Calculated properties

At the TASK level, Zn₂SiO₄ (zinc silicate) (#31) shows a computed excess of the least direct gap over the band gap in TASK of 0.42 eV. According to r²SCAN+rVV10, Ba₃Th₃Cu₆Sb₈ (#146) (remark: with spin-orbit coupling) has an energy above competing phases of 41 meV/atom. According to r²SCAN, the (0001) surface of CaGaC3 (R-3m) has a surface energy of 0.55 J/m². At the r²SCAN level, RaAg (Cmcm) shows a volume of 39.3 Å³ per atom.